Formula & Symmetry & Case & Method & Result \\
\hline
Ag2Al2Cu2MnZn & P4mm, tetragonal & 1/1 superlattice & MS0 & electronic density of states near the Fermi level (within about 0.4 eV) 0.308 states/eV per atom; spin polarisation in the vicinity of the Fermi level -20.51 %; maximum atom-resolved spin moment 3.863 Bohr magnetons \\
SnGeSi2C2 & I-4m2 & 1 + 1 superlattice & r2SCAN & electronic density of states near the Fermi level (within about 0.4 eV) 0.260 states/eV per atom \\
Ag3Sn & Imm2, orthorhombic & - & WC & electronic density of states near the Fermi level (within about 0.4 eV) 0.278 states/eV per atom \\
Hf3Zr3Ge2N & P-31m & 2 + 2 superlattice & HSE06 & electronic density of states near the Fermi level (within about 0.4 eV) 0.562 states/eV per atom \\
CoPbSn & P4/mbm, tetragonal & 1/1 superlattice & r2SCAN & electronic density of states near the Fermi level (within about 0.4 eV) 0.695 states/eV per atom \\
LaYFe2C4 & P1 & 2 + 2 superlattice & HSE06 & electronic density of states near the Fermi level (within about 0.4 eV) 0.224 states/eV per atom; spin polarisation in the vicinity of the Fermi level -19.86 %; maximum atom-resolved spin moment 1.952 Bohr magnetons \\
MoV4 & I4/m, tetragonal & - & PBEsol & electronic density of states near the Fermi level (within about 0.4 eV) 1.339 states/eV per atom \\
diniobium carbide (Nb2C) & P-3m1, trigonal & - & HSE06 & electronic density of states near the Fermi level (within about 0.4 eV) 0.261 states/eV per atom \\
A15 vanadium-gallium & - & - & PBEsol & electronic density of states near the Fermi level (within about 0.4 eV) 1.482 states/eV per atom \\
AgPdY2 & Fm-3m, cubic & - & LDA+SOC & electronic density of states near the Fermi level (within about 0.4 eV) 0.740 states/eV per atom \\
CaGeNiPdSi & P4/nmm, tetragonal & 1/1 superlattice & HISS & electronic density of states near the Fermi level (within about 0.4 eV) 0.369 states/eV per atom \\
ordered Mg0.5Cd0.5Te & C2/m, monoclinic & - & r2SCAN & electronic density of states near the Fermi level (within about 0.4 eV) 0.260 states/eV per atom \\
Ag2HfHgLi2 & Cm, monoclinic & - & r2SCAN+SOC & electronic density of states near the Fermi level (within about 0.4 eV) 0.428 states/eV per atom \\
CNNbZr & Pmma, orthorhombic & - & r2SCAN & electronic density of states near the Fermi level (within about 0.4 eV) 0.280 states/eV per atom \\
TaTlZn2 & P4/mmm, tetragonal & - & PBEsol & electronic density of states near the Fermi level (within about 0.4 eV) 0.311 states/eV per atom; max. Γ phonon freq. (computed cell) 195.4 cm-1 \\
Ca2CdPt2 & Immm, orthorhombic & - & r2SCAN-L & electronic density of states near the Fermi level (within about 0.4 eV) 0.400 states/eV per atom \\
BaGe2NiRu & I-4m2, tetragonal & - & r2SCAN & electronic density of states near the Fermi level (within about 0.4 eV) 0.354 states/eV per atom \\
Mo4TaTi & F-43m, cubic & - & TM & electronic density of states near the Fermi level (within about 0.4 eV) 0.771 states/eV per atom \\
Al2NbPd4Ti & P-3m1, trigonal & 2/2 superlattice & optB88-vdW & electronic density of states near the Fermi level (within about 0.4 eV) 0.670 states/eV per atom \\
O2SiV & R-3m, rhombohedral & - & r2SCAN & electronic density of states near the Fermi level (within about 0.4 eV) 0.532 states/eV per atom \\
S4SnTi & C2/m, monoclinic & - & SCAN+rVV10 & electronic density of states near the Fermi level (within about 0.4 eV) 0.129 states/eV per atom \\
A15 SiW3 & - & - & vdW-DF3-opt1 & electronic density of states near the Fermi level (within about 0.4 eV) 0.441 states/eV per atom \\
Co2PtTi & P4/mmm, tetragonal & - & PBEsol & electronic density of states near the Fermi level (within about 0.4 eV) 0.944 states/eV per atom; maximum atom-resolved spin moment 1.004 Bohr magnetons \\
InMg2OSr & P4/mmm, tetragonal & - & WC & electronic density of states near the Fermi level (within about 0.4 eV) 0.363 states/eV per atom \\